Compound & Space group & Method & Vibrational contribution to the free energy at 50 K [meV per atom] & Vibrational contribution to the free energy at 100 K [meV per atom] & Vibrational contribution to the free energy at 200 K [meV per atom] & Vibrational contribution to the free energy at 298 K [meV per atom] & Vibrational contribution to the free energy at 600 K [meV per atom] & Vibrational contribution to the free energy at 1000 K [meV per atom] \\
\hline
CoKCs2F6 & Immm & r2SCAN+U & 36 & 31 & 11 & -19 & -153 & -389 \\